| Compound | Space group | Case | Theory | Mean atomic volume [Å^3/atom] |
|---|---|---|---|---|
| Ge4Si3C | Cm, #8 | -2.4% isotropic strain within the (001) plane | GFN1-xTB (tight binding) | 19.9 |
| Mo6LiS8 | R-3, #148 | - | DFT-LDA | 17.2 |
| FeNi2 | Cmmm, #65 | - | SevenNet-0 (machine-learned potential) | 11.1 |
| MgCdZnO3 | Cm, #8 | - | MACE-MPA-0 (machine-learned potential) | 13.7 |